| Crystal | Symmetry | Case | Method | Remark | Result | measured |
|---|---|---|---|---|---|---|
| La4SnAsTe2 | P2/m | - | MACE-MPA-0 (machine-learned potential) | - | E_form -1.4 eV per atom | - |
| FeCoPdNi | P2/m | -0.5% (001) biaxial strain | AM05 | - | calculated VBM–CBM gap 0.0 eV | - |
| Ca2MgCu4Ga3 | P-4m2 | - | rMS-RPBEl | - | calculated VBM–CBM gap 0.0 eV | - |
| Cd5Cu3 | I4mm | - | PET-MAD-S 1.6 (machine-learned potential) | - | E_form 0.1 eV per atom | - |
| Al4PAsSb2 | Cm | uniaxial strain ∥ [001]: +3% | HSE06 hybrid DFT | - | calculated Eg (direct) 1.615 eV; reciprocal of the direction-averaged inverse hole effective mass 0.241 m0; strain energy 7.081 meV atom⁻¹; σ (uniaxial, tension positive) 3.073 GPa | - |
| MgCo6GaC2 | Fm-3m | - | BEEF-vdW | - | D(E) averaged from about 0.2 eV below to about 0.2 eV above EF 0.644 states/eV per atom; spin polarisation of the electronic states near the Fermi level -42.40 %; max. atomic spin moment ms 0.214 μB | - |
| SiS | Imma | - | r²SCAN+D3(BJ) | - | volumetric mass density 2.115 g/cm^3; mean distance to the closest neighbouring atom 2.147 Å; unit-cell edge length a 3.307 Å; unit-cell edge length b 3.919 Å; c-axis length 14.58 Å; average nearest-neighbor distance at the 2-coordinate S site 2.147 Å | SiS (phase not stated): density = 1.853 g/cm³ (288 K) |
| MgHf2Pt4Zn | R-3m | [0001] axis strained by +2.4%, remaining dimensions unchanged | HSE06 hybrid DFT | - | calculated VBM–CBM gap 0.0 eV | - |
| YSiGe | P-6m2 | P-6m2 order with 33% unlike pairs | r²SCAN+SOC | - | E_form -0.5 eV per atom | - |
| CsTaH6 | R-3 | - | DD-RSH-CAM | - | calculated VBM–CBM gap 5.4 eV | - |
| Ni2Mo3O8 | P63mc | uniaxial strain ∥ [0001]: -1% | r2SCAN meta-GGA | doubtful: a label or description may not fit the structure that was computed | mean transverse normal strain 0.228 % | - |
| C4H4Cl2 | P-1 | under 3 GPa | r²SCAN+D3(BJ) | doubtful | reciprocal of the direction-averaged inverse hole effective mass 1.906 m0 | - |
| Ba2AlGeP | P21/m | - | DFT-LDA | - | cell volume per atom 30 Å^3/atom | - |
| Cr3IrN | Pm-3m | - | PET-OMat-S (machine-learned potential) | - | B0 228 GPa | - |
| dolomite-type MgCdC2O6 | R-3 | uniaxial strain ∥ [11-20]: -3% | r2SCAN meta-GGA | doubtful | effective mass of electrons 0.95 m0 | - |
| LaZr2Si | Cmcm | - | MACE-MPA-0 (machine-learned potential) | doubtful: the cell is unstable against strain in DFT | G_VRH 24.66 GPa; VRH Young's modulus 66.27 GPa; VRH Poisson's ratio 0.344; longitudinal wave speed cL in a polycrystal 4.146 km s⁻¹; transverse acoustic velocity vT in polycrystalline form 2.023 km s⁻¹; elastic Debye temperature θD 234.3 K | - |